the gas-phase reaction RhI3 + SiH4 → RhHI2 + SiH3I was studied in PBE0-D3(BJ) (remark: not checked against measurements; a ground state's spin is unsure), where its reaction enthalpy ΔH_r at T = 298 K equals -13.4 kJ/mol and its molar reaction entropy Δ_rS_m at 298 K and 1 bar equals 30 J/(mol K). Within PBE0-D3(BJ)//ωB97X-D3(BJ), the gas-phase oxidative addition MoCp2 + SiH2Cl2 → MoH(SiHCl2)Cp2 (remark: the same calculation in ωB97M-V missed its lab check on transition metals' reaction enthalpies) is found to have an enthalpy change of the reaction at 298 K of -186.5 kJ/mol. Within r2SCAN-D4//PBE0-D3(BJ), the gas-phase reaction WO2F2 → WOF2 + O (remark: not checked against measurements) is found to have a reaction enthalpy Δ_rH at T = 298 K of 710.1 kJ/mol. the gas-phase ligand exchange Pt(acac)2 + AlH(CH3)2 → PtH(acac) + Al(acac)(CH3)2 (acac: acetylacetonate) was studied in ωB97M-V//ωB97X-D3(BJ) (remark: not checked against measurements), where its enthalpy change of the reaction at 298 K equals -102.6 kJ/mol, its ΔG of reaction at 100 °C and 1 bar equals -118.8 kJ/mol, its ΔG of reaction at 200 °C and 1 bar equals -123.5 kJ/mol, its ΔG of reaction at 300 °C and 1 bar equals -128.3 kJ/mol and its ΔG of reaction at 400 °C and 1 bar equals -133.1 kJ/mol. Within optB88-vdW//PBE0-D3(BJ), the gas-phase reaction SiCl3OCH(CH2N(CH3)2)(CH3) → CH3N(CH3)CH2CHCH2 + SiCl3OH (remark: not checked against measurements) is found to have a reaction enthalpy Δ_rH at T = 298 K of 76.4 kJ/mol. gas-phase ligand exchange between MoF6 and BCl3 to form MoClF5 and BCl2F was studied in PW6B95-D3(BJ)//ωB97X-D3(BJ) (remark: not checked against measurements), where its enthalpy change of the reaction at 298 K equals -37.6 kJ/mol. the gas-phase ligand exchange Ru(C2H5)Cp(CO)2 + AlH(CH3)2 → RuHCp(CO)2 + Al(C2H5)(CH3)2 was studied in PBE0-D3(BJ)//ωB97X-D3(BJ) (remark: not checked against measurements), where its enthalpy change of the reaction at 298 K equals -60.3 kJ/mol. the gas-phase reaction WBr4 + SiH4 → WHBr3 + SiH3Br was studied in CCSD(T)//PBE0-D3(BJ) (remark: not checked against measurements), where its reaction enthalpy ΔH_r at T = 298 K equals 36.0 kJ/mol.